Simulation summary

Compound  Space group  Functional  Result
Bi2Li2O2SSe  P4mm  HISS+SOC  calculated band gap 2.2 eV
CdNa2S4Sn  I-4  PET-MAD-S 1.6 (machine-learned potential)  volume 27 Å³/atom
CaRuZn2  P4/mmm  DFT-r2SCAN  density 6.553 g/cm³; mean distance to the nearest neighbour 2.632 Å; lattice constant a 3.322 Å; lattice constant c 6.242 Å; mean distance from the Zn site to its 5 nearest neighbours 2.601 Å
K6S2Se  I4/mmm  DFT-r2SCAN  formation energy -1.3 eV/atom